* La2Pt6Sb (C2/m): r2SCAN shear modulus 44.0 GPa, Young modulus 120 GPa, transverse contraction ratio 0.37, ρ 14.4 g/cm3, bulk modulus 149 GPa, elastic anisotropy index Aᵁ 0.32
* Sc6CoRh5 (Cmmm): r2SCAN ΔE_f -0.94 eV atom⁻¹
* Zr8Pd3Ag (P4/mmm): r2SCAN principal component of the electric field gradient at the silver site -6.56 ×10²¹ V/m², η of the EFG at Ag 0.00
* La2NiGaO6 (P2_1/c): r2SCAN+U ΔE_f -2.74 eV atom⁻¹